HNMe2 adsorbed on hydroxylated tetragonal SrTiO3(001), SrO-ended, with 3.3 OH that bridge two Sr and 3.3 lattice OH per nm², molecular adsorbate, areal density 0.83 nm⁻² by r²SCAN+rVV10 (remark: the real surface's reconstruction is left out; the surface is metastable, as it has a lower form) → d_min(N_ads-Sr_surf) 2.79 Å, shortest N-H···O hydrogen bond length, from adsorbate H to acceptor O 1.95 Å, largest change in N-H bond length on adsorption 0.016 Å